DFT results

According to DFT (PBEsol), a (111)-oriented slab of MnPt3 (t ≈ 9 Å, outermost Mn atoms replaced with Nb) has a spin polarisation of the electronic states near the Fermi level of 28.70 % and a maximum local spin moment of 3.768 μB.
At the DFT (PBEsol) level, a (111)-oriented L12 Ni3Fe surface (film 8.1 angstroms in thickness) (remark: doubtful) shows a spin polarisation of the electronic states near the Fermi level of -64.78 %.